Task: estimate the r2SCAN result for tetragonal TiNbMn (space group I4mm).
Answer: electrons per atom (filled shells, Ti 3d) 2.9, band centre from the Fermi level (filled shells, Ti 3d) -1.56 eV, electrons per atom (filled shells, Nb 4d) 4.4, band centre from the Fermi level (filled shells, Nb 4d) -2.09 eV, electrons per atom (filled shells, Mn 3d) 6.0 and band centre from the Fermi level (filled shells, Mn 3d) -1.55 eV